r2SCAN ΔSCF on r2SCAN+rVV10 geometries predicts that a surface Ni atom (bonded to 6 Al and 4 Ni, and to C of the adsorbate; level with the adsorbate-free surface's top heavy atom) beside intact adsorbed hexafluoroacetylacetone (enol) on NiAl(110) (clean surface) (surface coverage 1.08 nm⁻²) (remark: its lab check passed, but had no case like this) has a Ni 2p3/2 core-electron binding energy (CEBE) from EF on a scale anchored to one measured line of 852.94 eV, a Ni 2p3/2 binding energy shift relative to the substrate peak of 0.07 eV, an initial-state contribution to the substrate-referenced nickel 2p3/2 binding-energy shift of 0.16 eV and a final-state contribution to the Ni 2p3/2 core-level shift relative to the substrate peak of -0.09 eV.
RPBE ΔSCF on r2SCAN+rVV10 geometries gives a surface Ni atom (bonded to 5 Si, and to Mo of the adsorbate; level with the adsorbate-free surface's top heavy atom) beside reacted Mo(CO)6 (split into C5MoO5 (on Ni and Si) and CO (on Ni)) on bare Pnma-NiSi(010) (shortest cell edge along b) (surface coverage 0.89 nm⁻²) (remark: its lab check passed, but had no case like this; the thin slab distorts; the surface is metastable, as it has a lower form; its calibration, in a metal, may not carry over; other products may be lower) a Ni 2p3/2 core-electron binding energy (CEBE) from EF on a scale anchored to one measured line of 852.76 eV.
r2SCAN ΔSCF on r2SCAN+rVV10 geometries gives a surface Ni atom (bonded to 12 Ni; 1.7 Å below the surface's top heavy atom; one of 16 alike) of bare Ni(100) (remark: its calibration, in a metal, may not carry over; about the mean of a spin-split line) a Ni 2p3/2 core-electron binding energy (CEBE) from EF on a scale anchored to one measured line of 852.12 eV.